{"compound": "scheelite-type hafnium germanate", "method": "Meep, on r2SCAN with the gap of HSE06", "wire-grid extinction ratio at 193 nm [dB]": 2.0, "wire-grid transmittance at 193 nm [%]": 82}
{"compound": "TaMo3", "space_group": "Imma", "system": "(110) surface", "method": "DFT-r2SCAN", "work function [eV]": 4.0}
{"compound": "Tl5VO5", "space_group": "P1", "method": "r2SCAN+rVV10, quasi-harmonic to first order", "mean linear thermal expansion at 300 K by r2SCAN [10⁻⁶/K]": 23.1, "mean Grüneisen parameter at 300 K by r2SCAN": 1.01, "thermal pressure coefficient at 300 K by r2SCAN [MPa/K]": 1.78}
{"compound": "Li2SrTiSe4", "space_group": "I-42m", "method": "DFT-r2SCAN", "theoretical band gap [eV]": 1.7}
{"compound": "NbRhGe", "space_group": "F-43m", "system": "(110) surface", "method": "DFT-r2SCAN", "work function [eV]": 4.2}
{"compound": "CdBe2Te3", "space_group": "Cc", "method": "DFT-HSE06", "theoretical band gap [eV]": 2.7}
{"compound": "Nb2Zn3Ga3", "space_group": "Fmmm", "method": "DFT-r2SCAN", "net magnetic moment [μB per atom]": 0.0}
{"compound": "Pb3BiAuSeS4", "space_group": "Cm", "method": "HSE06 with spin-orbit coupling", "excess of the least direct gap over the band gap with spin-orbit coupling in HSE06 [eV]": 0.06}
{"compound": "ScHf2TiN4", "space_group": "Cmmm", "system": "(201) surface", "method": "DFT-PBEsol", "work function [eV]": 2.4}
{"compound": "HgSe4", "space_group": "P3121", "system": "temperature: 600, bands: hse06, carriers: electrons, doping: 19", "method": "r2SCAN's bands fitted to HSE06's (with spin-orbit coupling)", "band gap of the bands used, in HSE06 with spin-orbit coupling [eV]": 1.84}
{"compound": "Sc7As3Se6", "space_group": "P4/mmm", "system": "temperature: 300", "method": "Boltzmann equation in r2SCAN", "remark": "without scattering by electrons", "mean lattice thermal conductivity in r2SCAN at 300 K [W/(m K)]": 6.68, "lattice thermal conductivity in its worst direction at 300 K by the Boltzmann equation in r2SCAN [W/(m K)]": 5.74, "ratio of the best direction's lattice thermal conductivity to the worst's at 300 K by the Boltzmann equation in r2SCAN": 1.49}
{"compound": "LaCoTeO6", "space_group": "P6322", "method": "DFT-r2SCAN", "volume [Å³ per atom]": 13}